Simulation summary

According to PBEsol on HSE06 geometries, the Li interstitial paired with Mn replacing Ga (Li<sub>i</sub>–Mn<sub>Ga</sub>) in wurtzite gallium nitride (charge +1, spin 2, about C1 symmetry, nucleus: Ga with 4 N at 1.94 to 1.96 Å, 3.14 Å from the atom with the most spin) (remark: the isotropic part lacks core polarization) has an isotropic ⁶⁹Ga hyperfine coupling a of 17.1 MHz and an axial ⁶⁹Ga hyperfine coupling b (A∥ = a + 2b) of 1.18 MHz.